## SnSi4C3Ge2 (Cm), B_C center (site 1 of 3), 11.1% B
PBEsol results
average DOS within approximately ±0.4 eV of the Fermi level: 0.177 states/eV per atom

## Nb4C3Si MAX phase, Hf_Nb center (3-fold site), 12.5% Hf
vdW-DF2 results
remark: doubtful
average DOS within approximately ±0.4 eV of the Fermi level: 0.374 states/eV per atom

## ε-hafnium dihydride (I4/mmm), Sn_Hf center, 1 in 16
PBEsol results
average DOS within approximately ±0.4 eV of the Fermi level: 0.239 states/eV per atom

## Cr2SiTe6 (P-3m1), Al_Cr center, 12.5% Al
rev-vdW-DF2 results
average DOS within approximately ±0.4 eV of the Fermi level: 0.547 states/eV per atom
spin polarisation of the electronic states near the Fermi level: 30.31 %
total spin moment per cell: 16.66 Bohr magnetons
max. atomic spin moment ms: 2.719 Bohr magnetons

## Co2P (Pnma)
PBEsol results
remark: doubtful
average DOS within approximately ±0.4 eV of the Fermi level: 0.921 states/eV per atom

## Ti3Co3GeSi2 (P31m)
PBEsol results
remark: doubtful: the average over energy may be far from the value at the Fermi level itself, and can even change the other way
average DOS within approximately ±0.4 eV of the Fermi level: 0.722 states/eV per atom

## KSnO3 (P4mm), Pb_Sn center, 25% Pb
r2SCAN results
remark: doubtful
average DOS within approximately ±0.4 eV of the Fermi level: 0.745 states/eV per atom

## delafossite PtCoO2, Cu_Co center, 25% Cu
LDA results
average DOS within approximately ±0.4 eV of the Fermi level: 0.572 states/eV per atom
spin polarisation of the electronic states near the Fermi level: -10.93 %
total spin moment per cell: 1.528 Bohr magnetons
max. atomic spin moment ms: 0.509 Bohr magnetons